Within DFT-HSE06, La6Zn17GaIn6 (space group C2) is found to have a DOS near EF (about ±0.4 eV) of 0.344 states/eV per atom.